Computed values

crystal; space group; theory; heat of formation [eV atom⁻¹]; experimental value
cubic Lu₄Bi₃; I4̄3d; r²SCAN+rVV10; -0.7; -
monoclinic V₃O; C2/m; r²SCAN+rVV10; -1.2; -
monoclinic LiSbO₃; C2/m; r²SCAN; -1.8; -
Gd2B3C2; Cmmm; r²SCAN; -0.6; -
Na4Ti11O24; Amm2; r²SCAN+rVV10; -3.1; -
trigonal VSCl; P3̄m1; r²SCAN+rVV10; -1.4; -
tetragonal BaMnBiSb; I4/mmm; r²SCAN; -0.8; -
inverse trirutile Cr2WO6; P42/mnm; r²SCAN; -2.4; -
triclinic LiWS₂; P1̄; r²SCAN; -1.0; -
VCoB3; Cmcm; r²SCAN; -0.6; -
YbPtGa2; Cmcm; PBE; -0.8; -
tetragonal ErRh₂Ge₂; I4/mmm; PBE; -0.9; -
orthorhombic CoRh; Pmma; PBEsol; 0.1; -
orthorhombic NpRuZn; Imma; PBE; -0.1; -
orthorhombic MoP₂; Cmc2₁; r²SCAN; -0.6; -
tetragonal Li₂CoO₂; P4̄m2; r²SCAN; -1.6; -
trigonal NdZrB₂S; P3m1; PBE; -1.1; -
hexagonal Ta₃W₂Si₃C; P6₃/mcm; r²SCAN; -0.5; -
orthorhombic Cs₂CoBr₄; Pnma; r²SCAN+U+rVV10; -1.5; -
Zr2FeAl3; R-3m; PBE; -0.5; -
hexagonal LaAuGa; P6̄m2; r²SCAN; -0.9; -
triclinic CuMnO₃; P1̄; r²SCAN+U; -1.4; -
monoclinic V₄Os₂BeSi; Pm; r²SCAN; -0.5; -
tetragonal YbCrAs; P4/nmm; r²SCAN; -0.9; -
hexagonal TaC; P6₃/mmc; PBEsol; -0.7; TaC (Fm-3m): formation enthalpy -143.6 kJ/mol, or -0.7442 eV/atom (298 K)
tetragonal Ra₂Cu₃O₄Br₂; I4/mmm; rev-vdW-DF2; -1.5; -
Ca7Fe2O10; R-3m; r²SCAN; -2.8; -
Mg2Be3Si; P63/mmc; r²SCAN; 0.1; -
tetragonal Cu₆SnWS₈; P4̄m2; r²SCAN; -0.4; -
triclinic Rb₂SbBrCl₄; P1; r²SCAN+rVV10; -1.7; -
monoclinic FeCrO₂(OH)₂; Pm; r²SCAN+rVV10; -1.7; -
orthorhombic CaCO₃; P2₁2₁2₁; PBE; -2.3; CaCO3 (marble (calcite), R-3c): formation enthalpy -1207 kJ/mol (298 K)